We ran r2SCAN+U on V$_{7}$SiO$_{20}$ in P-1 and found that its volume is 13.7 Å³ per atom. We ran r2SCAN+rVV10 on lanthanum ruthenium silicide (LaRu$_{2}$Si) in I4$_{1}$/amd and found that its volume is 18.8 Å³ per atom. When NbNF in Imma is calculated with r²SCAN, the volume is 13.8 Å³ per atom. When intermetallic Ir$_{3}$AuSn$_{4}$ in P6$_{3}$/mmc is calculated with r²SCAN, the volume is 20.2 Å³ per atom. We ran r²SCAN on Ti2BeAl in P4/mmm and found that its volume is 14.6 Å³ per atom. When HeTi8O16 in Cm is calculated with r²SCAN, the volume is 11.2 Å³ per atom. We ran r²SCAN on cadmium zinc beryllium sulfide (Cd$_{2}$ZnBeS$_{4}$) in Pc and found that its volume is 20.6 Å³ per atom. When strontium indium ruthenium oxide (Sr$_{2}$InRuO$_{6}$) in Cm is calculated with r²SCAN, the volume is 13.7 Å³ per atom.